Formula, Space group, Case, Method, Remark, Result
ordered Cd0.5Zn0.5Te, "Pna2_1, No. 33", -3.6% [001] uniaxial strain, BLYP+D3(BJ), -, hole conductivity effective mass (directional harmonic mean) 0.178 m_e
C4H2N4S4, "C2/c, No. 15", under an applied pressure of 4.5 GPa, DFT (LDA), -, hole conductivity effective mass (directional harmonic mean) 2.366 m_e
C4H12Si, "Pnma, No. 62", under an applied pressure of 4 GPa, r2SCAN+D3(BJ), -, hole conductivity effective mass (directional harmonic mean) 1.434 m_e
Bi2Si2O7, "C2/m, No. 12", (001) plane strained biaxially by +0.5%, DFT (r2SCAN), -, hole conductivity effective mass (directional harmonic mean) 0.923 m_e; strain-induced change in total energy 0.253 meV/atom; average in-plane stress (tensile positive) 0.779 GPa
Be2C3, "Pnnm, No. 58", -, DFT-PBEsol, -, hole conductivity effective mass (directional harmonic mean) 0.921 m_e
PSnF7, "P-1, No. 2", -, DFT (LDA), doubtful, hole conductivity effective mass (directional harmonic mean) 3.211 m_e
Sn2PtS6, "P-3m1, No. 164", -, r2SCAN+rVV10, -, hole conductivity effective mass (directional harmonic mean) 2.349 m_e
Ga4Al3PAs6, R3m, -, DFT (LDA), -, hole conductivity effective mass (directional harmonic mean) 0.150 m_e